First-principles data

Q: What does GGA-PBE give for LaLu$_{5}$ScAlO$_{12}$ (Cm)?
A: The calculated electronic band gap is 3.89 eV.